Computed values

Calculations on a neutral C vacancy (V(C)) (site 2 of 3) in Ti2Mo2C3 (space group R3m, #160) (relative to the pure elements, supercell of 28 atoms) with GGA-PBEsol yield a formation energy of 1.51 eV.

With LDA, we obtain for neutral interstitial Ti (Ti(i)) in TiAg (space group P4/nmm, #129) (in the silver-rich limit, using a cell of 32 atoms) a formation energy of 3.87 eV.

With PET-OMat-S (machine-learned potential), we obtain for a neutral Sc vacancy (site 3 of 3) in Sc6InN7 (space group Immm) (28-atom cell, from the pure elements) a formation energy of 8.90 eV.

With GGA-PBEsol, we obtain for neutral interstitial Ge (Ge(i)) in Ge2SSe (space group Cm, #8) (relative to the pure elements, supercell of 36 atoms) a formation energy of 2.19 eV.

Calculations on a neutral Pb vacancy (V(Pb)) in PbCdTe2 (space group R-3m, #166) (relative to the pure elements, supercell of 28 atoms) with MACE-MPA-0 (machine-learned potential) yield a formation energy of 1.45 eV.

Calculations on a neutral Cl vacancy (V(Cl)) in a sheet of Cu2WP2Cl2 (relative to the pure elements, supercell of 28 atoms) with PET-OMat-S (machine-learned potential) (remark: doubtful: it relaxed to a cell whose proportions differ from the given one's by over 8%) yield a formation energy of 2.67 eV.

Calculations on a neutral Cd vacancy (V(Cd)) (site 3 of 8) in Cd8Se7Te (space group P1, #1) (relative to the pure elements, supercell of 32 atoms) with GGA-PBE yield a formation energy of 3.04 eV.

Calculations on a neutral Ag vacancy (V(Ag)) in LaAgO2 (space group P63/mmc, #194) (relative to the pure elements, supercell of 32 atoms) with r2SCAN+D4 yield a formation energy of 2.22 eV.

With LDA, we obtain for a neutral Se vacancy (V(Se)) (next to 3 Tl) in TlGaSSe (space group P3m1, #156) (relative to the pure elements, supercell of 32 atoms) (remark: doubtful: it includes the strain energy of another functional's geometry) a formation energy of 1.19 eV.

Calculations on a neutral Se vacancy (V(Se)) in tetradymite-type Sb2SeTe2 (relative to the pure elements, supercell of 35 atoms) with PET-OMAD-S (machine-learned potential) (remark: doubtful: it includes the strain energy of another functional's geometry) yield a formation energy of 1.74 eV.

Calculations on a neutral La vacancy in LaSb2 (space group Cmce) (24-atom cell, Sb-rich) with GGA-PBE (remark: doubtful) yield a formation energy of 1.07 eV.

Calculations on a neutral Si vacancy (V(Si)) (next to 1 Ge, 1 Si and 2 Sn) in Sn2GeSi9 (space group P31m, #157) (relative to the pure elements, supercell of 36 atoms) with PET-MAD-S 1.6 (machine-learned potential) yield a formation energy of 2.18 eV.

Calculations on a neutral Se-on-S antisite (Se(S)) (site 3 of 4) in Hf3S4Se2 (space group P3m1, #156) (relative to the pure elements, supercell of 36 atoms) with GGA-PBE (remark: doubtful: it includes the strain energy of another functional's geometry) yield a formation energy of 0.44 eV.

Calculations on a neutral Te vacancy in WMoS3Te (space group P3m1) (24-atom cell, from the pure elements) with PET-OMAD-S (machine-learned potential) (remark: doubtful: it includes the strain energy of another functional's geometry) yield a formation energy of 1.73 eV.

With GGA-PBEsol, we obtain for a neutral Sb vacancy (V(Sb)) (site 2 of 2) in GST (space group Cm, #8) (relative to the pure elements, supercell of 36 atoms) (remark: doubtful: it includes the strain energy of another functional's geometry) a formation energy of 1.58 eV.

With r2SCAN+D3(BJ)-ATM, we obtain for a neutral Pt vacancy (V(Pt)) in HfPtSi (space group F-43m, #216) (relative to the pure elements, supercell of 24 atoms) a formation energy of 3.29 eV.

With LDA, we obtain for a neutral P vacancy (next to 1 Ga and 3 In) in In2GaAlP4 (space group R3m) (32-atom cell, from the pure elements) (remark: doubtful: it includes the strain energy of another functional's geometry) a formation energy of 2.63 eV.

Calculations on a neutral Br-on-I antisite (Br(I)) (site 1 of 3) in Bi2BrI5 (space group Cm, #8) (relative to the pure elements, supercell of 24 atoms) with PBE+D3(BJ) yield a formation energy of -0.24 eV.

With PBE+D3(BJ), we obtain for a neutral Se-on-Te antisite (Se(Te)) in Mo2SSe2Te (space group P3m1, #156) (relative to the pure elements, supercell of 24 atoms) a formation energy of -0.75 eV.

With PET-OMat-S (machine-learned potential), we obtain for a neutral N vacancy (V(N)) (next to 2 Al and 2 In) in In2AlN3 (space group Cmc21, #36) (relative to the pure elements, supercell of 24 atoms) a formation energy of 2.46 eV.

Calculations on a neutral Ge vacancy (V(Ge)) in hafnium germanate (space group Cmmm, #65) (relative to the pure elements, supercell of 48 atoms) with GGA-PBE yield a formation energy of 10.22 eV.

With GGA-PBE, we obtain for neutral interstitial O (O(i)) in Cu2AlGaO4 (space group P-3m1, #164) (relative to the pure elements, supercell of 32 atoms) (remark: doubtful: it includes the strain energy of another functional's geometry) a formation energy of 0.80 eV.

Calculations on a neutral S vacancy (V(S)) (site 2 of 2) in rhombohedral molybdenum disulphide (biaxially strained by +1.5% in the (0001) plane, supercell of 36 atoms, molybdenum-rich) with PBE+D3(BJ) yield a formation energy of 1.82 eV.

Calculations on a neutral Ge-on-Si antisite (Ge(Si)) (site 7 of 7) in Ge3Si7 (space group Cm, #8) (in the silicon-rich limit, using a cell of 30 atoms) with PET-MAD-S 1.6 (machine-learned potential) yield a formation energy of 0.00 eV.